Simulation summary

## trigonal NiCo$_{2}$Te$_{6}$ (nickel cobalt telluride) in P-31m
r2SCAN+rVV10 results
CIELAB lightness: 79
CIE 1976 a* coordinate: -2
CIELAB b* (+ yellow, − blue): 0.00
CIELAB chroma C*: 2

## tetragonal intermetallic Ba$_{2}$PdPt$_{4}$Sn$_{3}$ in P-4m2
r2SCAN results
CIELAB lightness: 79
CIE 1976 a* coordinate: -5
CIELAB b* (+ yellow, − blue): 12
CIELAB chroma C*: 13

## Rh2PtB2 in Cc
r2SCAN results
CIELAB lightness: 72
CIE 1976 a* coordinate: 5
CIELAB b* (+ yellow, − blue): 1
CIELAB chroma C*: 5

## trigonal Ni$_{2}$Te (nickel telluride) in P-3m1
r2SCAN+rVV10 results
CIELAB lightness: 77
CIE 1976 a* coordinate: 0.00
CIELAB b* (+ yellow, − blue): 2
CIELAB chroma C*: 2

## monoclinic intermetallic Zr$_{2}$IrGa in P2$_{1}$/m
r2SCAN results
CIELAB lightness: 76
CIE 1976 a* coordinate: 1
CIELAB b* (+ yellow, − blue): 4
CIELAB chroma C*: 4

## Ba2Ni2Ge in R-3m
r2SCAN+rVV10 results
CIELAB lightness: 73
CIE 1976 a* coordinate: 0.00
CIELAB b* (+ yellow, − blue): -1
CIELAB chroma C*: 1

## trigonal Li$_{2}$Pd$_{3}$Ge (lithium palladium germanide) in P-3m1
r2SCAN results
CIELAB lightness: 79
CIE 1976 a* coordinate: 4
CIELAB b* (+ yellow, − blue): 7
CIELAB chroma C*: 8

## orthorhombic ScHf$_{2}$Ni$_{4}$Si$_{4}$ (scandium hafnium nickel silicide) in Immm
r2SCAN results
CIELAB lightness: 75
CIE 1976 a* coordinate: 2
CIELAB b* (+ yellow, − blue): 0.00
CIELAB chroma C*: 2